Formula; Symmetry; Method; Result
HfMoNbN3; Imm2; DFT (PBEsol); energy of formation -1.21 eV per atom
In3BN4; P3m1; GW (G0W0@PBEsol); computed smallest direct gap 0.736 eV